r²SCAN run on orthorhombic Mn2Ir (space group Cmcm), (010) surface finished: surface energy = 2.32 J/m²
r²SCAN run on NbVCo (space group Amm2), (102) surface finished: surface energy = 2.82 J/m²
r²SCAN run on Sc4Pd2In5 (space group Pbam), (110) surface finished: surface energy = 1.10 J/m²
r²SCAN run on rhombohedral Mn2Pd4InSb (space group R-3m), (01-18) surface finished: surface energy = 1.05 J/m²